DFT results

r2SCAN with half a core hole run on a-In-Ga-O (cation ratio In:Ga = 1:1), O atom (neighbours Ga at 1.84 Å (which has 4 O), Ga at 1.86 Å (4 O), In at 2.16 Å (5 O); 3.61 Å from the defect) at an O vacancy (charge +2; the missing O was bonded to 1 In and 2 Ga; nearest metals Ga at 1.8 Å, In at 1.9 Å, Ga at 2.9 Å, Ga at 3.2 Å and In at 3.7 Å), 1 eV smearing, energy calibration from the experimental ZnO peak position (remark: such values missed their lab check; a learned potential made the glass) finished: onset of the O K-edge absorption (where the cross-section reaches 0.25 Mb) = 532.54 eV, centroid of the O K-edge absorption (over 528 to 548 eV) = 539.14 eV, peak energy of the O K-edge absorption (1st of 4 peaks) = 534.6 eV, peak energy of the O K-edge absorption (2nd of 4 peaks) = 536.9 eV, peak energy of the O K-edge absorption (3rd of 4 peaks) = 539.3 eV, peak energy of the O K-edge absorption (4th of 4 peaks) = 546.2 eV
r2SCAN with a full core hole run on a-In-Zn-O (cation ratio In:Zn = 1:2), O atom (of a hydroxyl; neighbours Zn at 2.11 Å (which has 5 O), Zn at 2.13 Å (4 O), In at 2.32 Å (5 O); H at 0.989 Å; 0.99 Å from the defect) at interstitial H (charge +1; as a hydroxyl; nearest metals Zn at 2.4 Å, Zn at 2.5 Å, Zn at 2.6 Å, In at 2.7 Å and Zn at 3.0 Å), 1 eV smearing, energy calibration from the experimental ZnO peak position (remark: such values missed their lab check; a learned potential made the glass) finished: onset of the O K-edge absorption (where the cross-section reaches 0.25 Mb) = 533.38 eV, centroid of the O K-edge absorption (over 528 to 548 eV) = 539.11 eV, peak energy of the O K-edge absorption (1st of 2 peaks) = 538.7 eV, peak energy of the O K-edge absorption (2nd of 2 peaks) = 543.0 eV
r2SCAN with half a core hole run on amorphous Ga-Zn oxide (Ga:Zn = 5:1), hydroxyl's O at interstitial H (charge +1) (remark: such values missed their lab check; a learned potential made the glass; some sites include a lasting rearrangement of the glass) finished: onset of the O K-edge absorption (where the cross-section reaches 0.25 Mb, with 1 eV broadening, calibrated to ZnO's measured peak, mean over the 4 sites where it's bonded to 1 Ga and 1 Zn) = 533.98 eV, centroid of the O K-edge absorption (over 528 to 548 eV, with 1 eV broadening, calibrated to ZnO's measured peak, mean over 33 sites) = 540.52 eV, centroid of the O K-edge absorption (over 528 to 548 eV, with 1 eV broadening, calibrated to ZnO's measured peak, lowest of 33 sites) = 539.92 eV, centroid of the O K-edge absorption (over 528 to 548 eV, with 1 eV broadening, calibrated to ZnO's measured peak, highest of 33 sites) = 540.96 eV, scatter (1σ) of the centroid of the O K-edge absorption (over 33 sites) = 0.28 eV, centroid of the O K-edge absorption (over 528 to 548 eV, with 1 eV broadening, calibrated to ZnO's measured peak, mean over the 24 sites where it's bonded to 2 Ga) = 540.60 eV
r2SCAN with a full core hole run on a-InGaZnO (In:Ga:Zn = 1:3:6), O atom (neighbours Ga at 1.83 Å (which has 4 O), Zn at 1.92 Å (4 O), Zn at 1.93 Å (4 O)), undefected host, quenched structure no. 8, broadening width 1 eV, energies corrected to reproduce the experimental peak in ZnO (remark: such values missed their lab check; a learned potential made the glass) finished: onset of the O K-edge absorption (where the cross-section reaches 0.25 Mb) = 532.27 eV, centroid of the O K-edge absorption (over 528 to 548 eV) = 538.56 eV, peak energy of the O K-edge absorption (1st of 3 peaks) = 534.7 eV, peak energy of the O K-edge absorption (2nd of 3 peaks) = 537.1 eV, peak energy of the O K-edge absorption (3rd of 3 peaks) = 543.5 eV